| compound | space group | functional | remark | enthalpy of mixing ΔH_mix from the Fd3̄m end members MgCu₂ and MgAg₂ [meV/atom] |
|---|---|---|---|---|
| Ag1 Cu1 Mg1 | Imma, No. 74 | PET-OMat-S (machine-learned potential) | doubtful: the cell and its end members may not have kept one structure | 23.36 |